Calculated properties

At the r2SCAN on HSE06 geometries level, Si on C's site next to interstitial O in 4H-SiC (P63mc) (4H polytype, charge -1, spin 1/2, on the hexagonal site of C, about Cs symmetry, nucleus: Si with 4 C at 1.88 to 1.89 Å, 4.89 Å from the atom with the most spin) (remark: this charge is never the stable one; the isotropic part lacks core polarization) shows an isotropic hyperfine interaction with the ²⁹Si nucleus of -28.5 MHz and a ²⁹Si anisotropic hyperfine parameter b (with A∥ = a + 2b) of -2.38 MHz.
According to PBEsol on HSE06 geometries, the (Ga_Si–Niᵢ) defect complex in Si (charge 0, spin 1/2, about Cs symmetry, nucleus: Si with 4 Si at 2.34 to 2.36 Å, 4.47 Å from the atom with the most spin, mean of 2 alike) (remark: the isotropic part lacks core polarization) has an isotropic hyperfine interaction with the ²⁹Si nucleus of -3.09 MHz and a ²⁹Si anisotropic hyperfine parameter b (with A∥ = a + 2b) of -2.46 MHz.
At the r2SCAN on HSE06 geometries level, Sc on Si's site in beta-Si3N4 (P63/m) (charge 0, spin 1/2, about Cs symmetry, nucleus: Si with 4 N at 1.71 to 1.74 Å, 1.74 Å from the atom with the most spin, the higher in isotropic coupling's size of 2 such) (remark: the isotropic part lacks core polarization) shows an isotropic hyperfine interaction with the ²⁹Si nucleus of 23.9 MHz and a ²⁹Si anisotropic hyperfine parameter b (with A∥ = a + 2b) of -0.16 MHz.